First-principles data

Task: estimate the r²SCAN ΔSCF result for Cl on O's site next to Zn on Al's site in alpha-Al2O3 (space group R-3c) (charge 0, atom: Al with 5 O at 1.78 to 2.01 Å and 1 Cl at 2.13 Å, 2.1 Å from the defect) (remark: such values missed their lab check, which had only other elements).
Answer: Al 2p core-level shift (CLS) referenced to the ideal bulk crystal 0.03 eV, initial-state Al 2p binding-energy shift with respect to the pristine crystal 0.15 eV and screening contribution to the Al 2p binding-energy shift with respect to the pristine crystal -0.12 eV